| Compound | Space group | Method | Result |
|---|---|---|---|
| phosphophyllite (Zn2Fe(PO4)2·4H2O) | - | r²SCAN+U | elastic constant (C44) 18.3 GPa; elastic constant (C55) 24.5 GPa; elastic constant (C66) 29.9 GPa; elastic constant (C15) -11.3 GPa; elastic constant (C25) 2.5 GPa; elastic constant (C35) 0.1 GPa |
| PtCs5As2 | P63/mmc, No. 194 | r²SCAN+rVV10 | states at the Fermi level 0.58 per eV per atom |
| hexagonal La2O2S | - | r2SCAN | bulk over shear modulus 1.98; longitudinal sound speed 5.53 km/s; transverse sound speed 3.04 km/s; mean sound speed 3.38 km/s; Debye temperature 372 K; minimum lattice thermal conductivity 0.88 W/(m K) |
| Pt2Ni3 | P-1, No. 2 | r2SCAN | magnetic moment 0.6 μB per atom |
| Ga6NbSc5 | C2/m, No. 12 | r2SCAN | electrons per atom (filled shells, Sc 3d) 1.9; band centre from the Fermi level (filled shells, Sc 3d) -1.81 eV; electrons per atom (filled shells, Nb 4d) 4.4; band centre from the Fermi level (filled shells, Nb 4d) -1.80 eV; electrons per atom (filled shells, Ga 4s) 1.1; band centre from the Fermi level (filled shells, Ga 4s) -6.68 eV |
| MgCaTe2 | R-3m, No. 166 | r²SCAN+rVV10 | electron mass (in the ab plane) 0.54 m_e; electron mass (along c) 0.25 m_e |
| Rb2AgIrCl6 | Fm-3m | r²SCAN+rVV10 | electron density of states mass 0.85 m_e; effective density of conduction states at 300 K 2e+19 per cm³; distance to the next conduction band 2.05 eV; hole mass 2.6 m_e; hole density of states mass 12 m_e; effective density of valence states at 300 K 9.9e+20 per cm³ |
| TlSbCl6 | C2/c, No. 15 | HSE06 | calculated band gap 3.4 eV |